First-principles data

With DFT (r2SCAN), we obtain for Cu substituting for Al at the coincidence interface of NiAl(110) with Si-terminated 3C-SiC(111) (ground-state solute site, one solute per 1.16 nm² of interface, lattice-matched at 10:14 surface cells with a 10.9° twist, SiC strained by 1.4% and -0.6%) (remark: an idealized interface, with no sites tried inside the SiC) a site volume of the Cu solute from Voronoi tessellation of 13.2 Å3.